Relaxed structures from a DFT study of Ni on Ga's site at the Ga core of the 30° Shockley partial in GaP (F-43m)

They can include metastable forms and reference structures, such as a clean host or a free molecule. Learned potentials proposed many of the starting structures, and made any amorphous part.

The defect in the perfect supercell (Ga287NiP288, net moment 3 μB), relaxed in r2SCAN:
576
Lattice="20.0321 -18.8864 0 20.0321 18.8864 0 0 0 15.4207" pbc="T T T"
P 20.032 -16.526 0
Ga 22.258 -15.739 0
P 15.581 -13.38 0
P 22.26 -13.377 0
Ga 17.807 -12.592 0
Ga 24.486 -12.59 0
P 11.13 -10.231 0
P 17.808 -10.231 0
P 24.488 -10.229 -0.001
Ga 13.355 -9.444 0
Ga 20.034 -9.443 0
P 13.355 -7.083 0
P 20.035 -7.082 0
Ga 8.903 -6.296 0
Ga 15.582 -6.295 0
Ga 22.262 -6.295 0
P 8.903 -3.935 0
P 15.581 -3.934 0
P 22.259 -3.934 0
Ga 4.451 -3.148 0
Ga 11.129 -3.147 0
Ga 17.807 -3.147 0
Ga 24.486 -3.148 -0.001
P 4.452 -0.787 0
P 11.129 -0.786 0
P 17.806 -0.786 0
P 24.485 -0.787 0
P 37.837 -0.789 0
Ga -0.001 -0.001 0
Ga 6.677 0.001 0
Ga 13.355 0.001 0
Ga 20.033 0.001 0
Ga 26.711 -0.001 -0.001
Ga 33.387 -0.005 -0.002
P 6.678 2.362 0
P 13.354 2.362 0
P 20.032 2.362 0
P 26.71 2.36 0
P 33.387 2.357 -0.001
Ga 8.904 3.15 0
Ga 22.258 3.148 0
Ga 28.937 3.144 0
Ga 35.613 3.145 0
Ga 15.58 3.151 0
P 8.905 5.511 0
P 15.579 5.512 -0.001
P 22.258 5.509 0
P 28.936 5.506 0
Ga 11.13 6.301 -0.001
Ga 17.806 6.298 0
Ga 24.484 6.295 0
Ga 31.162 6.294 0
P 17.805 8.658 0
P 24.483 8.656 0
Ga 20.03 9.443 0
Ga 26.709 9.442 0
P 20.029 11.804 -0.001
P 26.709 11.803 0
Ga 22.255 12.591 0
P 22.257 14.952 0
Ga 17.802 15.736 -0.001
Ga 18.92 -15.739 1.928
P 18.921 -13.378 1.927
P 25.597 -13.378 1.927
Ga 14.468 -12.592 1.927
Ga 21.147 -12.591 1.927
P 14.469 -10.231 1.927
P 21.148 -10.229 1.927
P 27.824 -10.229 1.927
Ga 10.016 -9.444 1.928
Ga 16.695 -9.443 1.927
Ga 23.374 -9.443 1.927
P 10.016 -7.083 1.928
P 16.695 -7.082 1.928
P 23.379 -7.082 1.925
P 30.052 -7.082 1.923
Ga 12.242 -6.296 1.928
Ga 18.921 -6.295 1.928
Ga 25.608 -6.295 1.924
Ga 32.279 -6.299 1.899
P 5.564 -3.935 1.927
P 12.242 -3.934 1.928
P 18.92 -3.934 1.928
P 25.6 -3.935 1.926
P 32.275 -3.938 1.924
Ga 27.827 -3.151 1.925
Ga 34.499 -3.15 1.926
Ga 7.79 -3.148 1.927
Ga 14.468 -3.147 1.928
Ga 21.146 -3.147 1.927
P 1.112 -0.788 1.927
P 7.79 -0.787 1.927
P 14.468 -0.786 1.928
P 21.146 -0.786 1.928
P 27.825 -0.79 1.926
P 34.5 -0.789 1.927
Ga 3.338 0 1.927
Ga 10.016 0.001 1.927
Ga 16.693 0.002 1.928
Ga 23.372 0 1.927
Ga 30.052 -0.01 1.924
Ga 36.725 -0.001 1.927
P 3.339 2.361 1.927
P 10.016 2.362 1.927
P 16.693 2.363 1.928
P 23.371 2.361 1.928
P 30.051 2.353 1.925
P 36.726 2.36 1.927
Ga 5.565 3.148 1.928
Ga 18.919 3.149 1.928
Ga 25.597 3.147 1.928
Ga 32.275 3.145 1.927
Ga 12.242 3.15 1.927
P 12.241 5.512 1.926
P 18.918 5.51 1.928
P 25.597 5.508 1.928
P 32.275 5.506 1.927
Ga 7.791 6.297 1.927
Ga 14.464 6.305 1.922
Ga 21.144 6.296 1.928
Ga 27.823 6.293 1.928
P 14.461 8.669 1.92
P 21.144 8.657 1.928
P 27.823 8.655 1.928
Ga 10.018 9.445 1.925
Ga 16.689 9.447 1.925
Ga 23.37 9.443 1.928
P 16.679 11.806 1.92
P 23.369 11.804 1.928
Ga 18.909 12.592 1.923
Ga 25.595 12.59 1.928
P 18.916 14.952 1.927
Ga 21.143 15.738 1.927
P 13.352 11.806 3.846
P 20.032 -16.526 3.855
Ga 22.258 -15.739 3.855
P 15.582 -13.378 3.855
P 22.259 -13.378 3.855
Ga 17.808 -12.591 3.855
Ga 24.485 -12.591 3.855
P 11.13 -10.231 3.855
P 17.808 -10.23 3.855
P 24.485 -10.23 3.855
Ga 13.356 -9.444 3.855
Ga 20.034 -9.443 3.855
Ga 26.712 -9.443 3.854
P 13.356 -7.083 3.855
P 20.037 -7.082 3.854
P 26.714 -7.083 3.854
Ga 8.902 -6.296 3.855
Ga 15.582 -6.295 3.855
Ga 22.264 -6.295 3.854
Ga 28.94 -6.296 3.853
P 8.903 -3.935 3.855
P 15.581 -3.934 3.855
P 22.261 -3.935 3.855
P 28.938 -3.936 3.854
P 35.612 -3.935 3.854
Ga 31.163 -3.151 3.853
Ga 4.45 -3.148 3.855
Ga 11.129 -3.147 3.855
Ga 17.807 -3.146 3.855
Ga 24.487 -3.149 3.854
P 4.451 -0.787 3.855
P 11.129 -0.786 3.855
P 17.806 -0.785 3.856
P 24.486 -0.788 3.855
P 31.163 -0.79 3.854
P 37.838 -0.787 3.855
Ga -0.001 0 3.855
Ga 6.677 0 3.855
Ga 13.354 0.002 3.855
Ga 20.033 0.001 3.855
Ga 26.712 -0.002 3.854
Ga 33.388 -0.001 3.855
P 6.677 2.361 3.855
P 13.354 2.363 3.855
P 20.032 2.362 3.856
P 26.711 2.359 3.855
P 33.388 2.36 3.855
Ga 8.903 3.149 3.855
Ga 22.258 3.148 3.855
Ga 28.938 3.143 3.854
Ga 35.614 3.147 3.855
Ga 15.579 3.153 3.854
P 8.903 5.509 3.855
P 15.577 5.516 3.852
P 22.257 5.509 3.856
P 28.937 5.505 3.854
Ga 11.129 6.297 3.855
Ga 17.804 6.298 3.854
Ga 24.484 6.295 3.855
Ga 31.162 6.294 3.855
P 11.129 8.657 3.854
P 17.803 8.659 3.854
P 24.483 8.656 3.856
Ga 13.354 9.447 3.853
Ga 20.029 9.444 3.854
Ga 26.709 9.442 3.856
P 20.024 11.805 3.853
P 26.708 11.803 3.856
Ga 15.577 12.591 3.853
Ga 22.253 12.591 3.854
P 22.256 14.951 3.855
Ga 17.805 15.738 3.855
Ga 18.92 -15.739 5.783
P 18.92 -13.378 5.783
P 25.597 -13.378 5.783
Ga 14.469 -12.591 5.783
Ga 21.146 -12.591 5.783
P 14.469 -10.23 5.783
P 21.147 -10.23 5.783
P 27.823 -10.23 5.783
Ga 10.017 -9.445 5.783
Ga 16.695 -9.443 5.783
Ga 23.373 -9.443 5.783
P 10.016 -7.083 5.783
P 16.697 -7.082 5.783
P 23.375 -7.082 5.783
P 30.049 -7.083 5.783
Ga 12.242 -6.296 5.783
Ga 18.923 -6.295 5.783
Ga 25.601 -6.296 5.783
Ga 32.273 -6.295 5.783
P 5.563 -3.935 5.783
P 12.242 -3.934 5.783
P 18.921 -3.934 5.783
P 25.599 -3.935 5.783
P 32.275 -3.935 5.783
Ga 7.789 -3.148 5.783
Ga 14.468 -3.147 5.783
Ga 21.148 -3.148 5.783
Ga 27.825 -3.149 5.783
Ga 34.501 -3.149 5.783
P 1.112 -0.787 5.783
P 7.79 -0.787 5.783
P 14.467 -0.785 5.783
P 21.146 -0.787 5.783
P 27.824 -0.789 5.783
P 34.5 -0.788 5.783
Ga 3.338 0 5.783
Ga 10.016 0 5.783
Ga 16.693 0.004 5.783
Ga 23.373 -0.001 5.783
Ga 30.05 -0.003 5.783
Ga 36.726 -0.001 5.783
P 3.339 2.361 5.783
P 10.016 2.361 5.783
P 16.691 2.366 5.783
P 23.372 2.36 5.783
P 30.05 2.358 5.783
P 36.726 2.36 5.783
Ga 5.565 3.148 5.783
Ga 12.241 3.149 5.783
Ga 18.918 3.15 5.783
Ga 25.598 3.146 5.783
Ga 32.276 3.146 5.783
P 12.241 5.51 5.783
P 18.917 5.511 5.783
P 25.597 5.507 5.783
P 32.275 5.508 5.783
Ga 7.791 6.296 5.783
Ga 14.466 6.299 5.783
Ga 21.143 6.297 5.783
Ga 27.824 6.292 5.783
P 14.465 8.66 5.783
P 21.142 8.658 5.783
P 27.823 8.654 5.783
Ga 10.017 9.443 5.783
Ga 16.691 9.445 5.783
Ga 23.369 9.443 5.783
P 16.689 11.805 5.783
P 23.365 11.804 5.783
Ga 18.915 12.592 5.783
Ga 25.593 12.59 5.783
P 18.918 14.952 5.783
Ga 21.143 15.739 5.783
P 20.032 -16.526 7.71
Ga 22.258 -15.739 7.71
P 15.582 -13.378 7.71
P 22.259 -13.378 7.71
Ga 17.808 -12.591 7.71
Ga 24.485 -12.591 7.71
P 11.13 -10.231 7.71
P 17.808 -10.23 7.711
P 24.485 -10.23 7.71
Ga 13.356 -9.444 7.71
Ga 20.034 -9.443 7.711
Ga 26.711 -9.443 7.711
P 13.356 -7.083 7.71
P 20.037 -7.082 7.711
P 26.713 -7.083 7.711
Ga 8.902 -6.296 7.71
Ga 15.582 -6.295 7.71
Ga 22.264 -6.295 7.712
Ga 28.94 -6.296 7.713
P 8.903 -3.935 7.71
P 15.581 -3.934 7.71
P 22.261 -3.935 7.711
P 28.938 -3.936 7.711
P 35.612 -3.935 7.711
Ga 31.163 -3.151 7.713
Ga 4.45 -3.148 7.711
Ga 11.129 -3.147 7.71
Ga 17.807 -3.146 7.71
Ga 24.487 -3.149 7.711
P 4.451 -0.787 7.71
P 11.129 -0.786 7.71
P 17.806 -0.785 7.71
P 24.486 -0.788 7.711
P 31.163 -0.79 7.711
P 37.838 -0.787 7.71
Ga -0.001 0 7.71
Ga 6.677 0 7.71
Ga 13.354 0.001 7.711
Ga 20.033 0.001 7.71
Ga 26.712 -0.002 7.711
Ga 33.388 -0.001 7.711
P 6.677 2.361 7.71
P 13.354 2.363 7.711
P 20.032 2.362 7.71
P 26.711 2.359 7.711
P 33.388 2.36 7.71
Ga 8.903 3.149 7.71
Ga 22.258 3.148 7.71
Ga 28.938 3.143 7.712
Ga 35.614 3.147 7.71
Ga 15.579 3.153 7.712
P 8.903 5.509 7.71
P 15.577 5.516 7.713
P 22.257 5.509 7.71
P 28.937 5.505 7.711
Ga 11.129 6.297 7.71
Ga 17.804 6.298 7.711
Ga 24.484 6.295 7.71
Ga 31.162 6.294 7.711
P 11.129 8.657 7.711
P 17.803 8.659 7.712
P 24.483 8.656 7.71
Ga 13.354 9.447 7.713
Ga 20.029 9.444 7.711
Ga 26.709 9.442 7.71
P 13.352 11.806 7.72
P 20.024 11.805 7.713
P 26.708 11.803 7.71
Ga 15.577 12.591 7.713
Ga 22.253 12.591 7.712
P 22.256 14.951 7.711
Ga 17.805 15.738 7.711
Ga 18.92 -15.739 9.638
P 18.921 -13.378 9.638
P 25.597 -13.378 9.638
Ga 14.468 -12.592 9.638
Ga 21.147 -12.59 9.638
P 14.469 -10.231 9.638
P 21.148 -10.229 9.638
P 27.824 -10.229 9.638
Ga 10.016 -9.444 9.638
Ga 16.695 -9.443 9.638
Ga 23.374 -9.443 9.639
P 10.016 -7.083 9.638
P 16.695 -7.082 9.638
P 23.379 -7.082 9.64
P 30.051 -7.082 9.642
Ga 12.242 -6.296 9.638
Ga 18.921 -6.295 9.638
Ga 25.608 -6.295 9.642
P 5.564 -3.935 9.638
P 12.242 -3.935 9.638
P 18.92 -3.934 9.638
P 25.6 -3.935 9.639
P 32.275 -3.938 9.642
Ga 27.827 -3.151 9.64
Ga 34.498 -3.15 9.64
Ga 7.79 -3.148 9.638
Ga 14.468 -3.147 9.638
Ga 21.146 -3.147 9.638
P 1.112 -0.787 9.638
P 7.79 -0.787 9.638
P 14.468 -0.786 9.638
P 21.146 -0.787 9.638
P 27.824 -0.79 9.639
P 34.5 -0.789 9.639
Ga 3.338 0 9.638
Ga 10.016 0.001 9.638
Ga 16.693 0.002 9.638
Ga 23.372 0 9.638
Ga 30.052 -0.01 9.642
Ga 36.725 -0.001 9.638
P 3.339 2.361 9.638
P 10.016 2.362 9.638
P 16.693 2.363 9.638
P 23.371 2.361 9.638
P 30.051 2.353 9.641
P 36.726 2.36 9.638
Ga 5.565 3.148 9.638
Ga 18.919 3.149 9.638
Ga 25.597 3.147 9.638
Ga 32.275 3.144 9.639
Ga 12.242 3.15 9.639
P 12.241 5.512 9.639
P 18.918 5.51 9.638
P 25.597 5.508 9.638
P 32.275 5.506 9.638
Ga 7.791 6.297 9.638
Ga 14.463 6.305 9.643
Ga 21.145 6.296 9.638
Ga 27.823 6.293 9.638
P 14.461 8.669 9.646
P 21.144 8.657 9.638
P 27.823 8.655 9.638
Ga 10.018 9.445 9.64
Ga 16.689 9.447 9.64
Ga 23.37 9.443 9.638
P 16.679 11.806 9.646
P 23.369 11.804 9.638
Ga 18.909 12.592 9.643
Ga 25.595 12.59 9.638
P 18.916 14.952 9.639
Ga 21.143 15.738 9.639
Ga 32.278 -6.299 9.667
P 20.032 -16.526 11.566
Ga 22.258 -15.738 11.566
P 15.581 -13.38 11.566
P 22.26 -13.377 11.566
Ga 17.807 -12.592 11.566
Ga 24.486 -12.59 11.566
P 11.13 -10.231 11.566
P 17.808 -10.231 11.566
P 24.487 -10.229 11.566
Ga 13.355 -9.444 11.566
Ga 20.034 -9.443 11.566
Ga 26.714 -9.441 11.567
P 13.355 -7.083 11.566
P 20.035 -7.082 11.566
P 26.725 -7.081 11.572
Ga 8.903 -6.296 11.566
Ga 15.582 -6.295 11.566
Ga 22.262 -6.295 11.566
Ga 28.962 -6.299 11.585
P 8.903 -3.935 11.566
P 15.581 -3.934 11.566
P 22.26 -3.934 11.566
P 28.94 -3.938 11.568
P 35.608 -3.938 11.568
Ga 31.173 -3.172 11.585
Ga 4.451 -3.148 11.566
Ga 11.129 -3.147 11.566
Ga 17.807 -3.147 11.565
Ga 24.486 -3.148 11.566
P 4.452 -0.787 11.566
P 11.129 -0.786 11.566
P 17.806 -0.786 11.565
P 24.485 -0.787 11.566
P 31.166 -0.802 11.572
P 37.837 -0.789 11.566
Ga -0.001 -0.001 11.566
Ga 6.677 0.001 11.566
Ga 13.355 0.001 11.566
Ga 20.033 0.001 11.565
Ga 26.711 -0.001 11.566
Ga 33.386 -0.006 11.567
P 6.678 2.362 11.566
P 13.355 2.362 11.566
P 20.032 2.362 11.565
P 26.71 2.36 11.566
P 33.387 2.357 11.566
Ga 8.904 3.15 11.566
Ga 22.258 3.148 11.565
Ga 28.937 3.144 11.566
Ga 35.613 3.145 11.566
Ga 15.58 3.151 11.566
P 8.905 5.511 11.565
P 15.579 5.512 11.566
P 22.258 5.509 11.565
P 28.936 5.506 11.566
Ga 11.13 6.301 11.567
Ga 17.806 6.298 11.566
Ga 24.484 6.295 11.565
Ga 31.162 6.294 11.566
P 11.13 8.662 11.568
P 17.805 8.658 11.566
P 24.483 8.656 11.565
Ga 20.03 9.443 11.566
Ga 26.709 9.442 11.565
Ga 13.347 9.473 11.577
P 13.306 11.838 11.648
P 20.029 11.804 11.566
P 26.709 11.803 11.565
Ga 15.55 12.588 11.578
Ga 22.255 12.591 11.566
P 22.257 14.952 11.566
Ga 17.802 15.736 11.567
Ga 18.918 -15.742 13.493
P 18.919 -13.38 13.493
P 25.602 -13.373 13.493
Ga 14.468 -12.592 13.493
Ga 21.145 -12.592 13.493
P 14.469 -10.231 13.493
P 21.147 -10.23 13.493
P 27.834 -10.218 13.493
Ga 10.016 -9.444 13.493
Ga 16.695 -9.444 13.493
Ga 23.373 -9.443 13.493
Ga 30.063 -9.414 13.493
P 10.016 -7.083 13.493
P 16.695 -7.082 13.493
P 23.375 -7.082 13.493
P 30.145 -7.048 13.493
Ga 12.242 -6.296 13.493
Ga 18.921 -6.295 13.493
Ga 25.603 -6.296 13.493
Ni 32.274 -6.295 13.493
P 32.275 -4.036 13.493
P 5.564 -3.935 13.493
P 12.242 -3.935 13.493
P 18.92 -3.934 13.493
P 25.599 -3.935 13.493
Ga 27.826 -3.15 13.493
Ga 34.477 -3.171 13.493
Ga 7.79 -3.148 13.493
Ga 14.468 -3.147 13.493
Ga 21.146 -3.147 13.493
P 1.113 -0.787 13.493
P 7.79 -0.787 13.493
P 14.468 -0.786 13.493
P 21.146 -0.786 13.493
P 27.824 -0.789 13.493
P 34.493 -0.801 13.493
Ga 3.339 0.001 13.493
Ga 10.016 0.001 13.493
Ga 16.693 0.002 13.493
Ga 23.372 0 13.493
Ga 30.051 -0.006 13.493
Ga 36.721 -0.009 13.493
P 3.341 2.363 13.493
P 10.016 2.362 13.493
P 16.693 2.363 13.493
P 23.371 2.361 13.493
P 30.05 2.356 13.493
P 36.723 2.354 13.493
Ga 18.919 3.149 13.493
Ga 25.597 3.147 13.493
Ga 32.275 3.145 13.493
Ga 5.567 3.151 13.493
Ga 12.242 3.15 13.493
P 12.242 5.511 13.493
P 18.919 5.51 13.493
P 25.597 5.508 13.493
P 32.275 5.507 13.493
Ga 7.798 6.303 13.493
Ga 14.466 6.301 13.493
Ga 21.145 6.296 13.493
Ga 27.823 6.294 13.493
P 14.464 8.662 13.493
P 21.144 8.657 13.493
P 27.823 8.655 13.493
Ga 16.69 9.446 13.493
Ga 23.37 9.443 13.493
P 16.687 11.805 13.493
P 23.369 11.804 13.493
Ga 18.913 12.591 13.493
Ga 25.595 12.59 13.493
P 18.917 14.951 13.493
Ga 21.143 15.739 13.493
P 13.306 11.838 15.338
Ga 26.714 -9.441 15.419
P 26.725 -7.082 15.414
Ga 28.962 -6.299 15.401
P 28.941 -3.938 15.418
P 35.608 -3.938 15.419
Ga 31.173 -3.172 15.402
P 31.166 -0.802 15.415
P 11.13 8.662 15.418
Ga 13.347 9.473 15.409
Ga 15.55 12.588 15.409
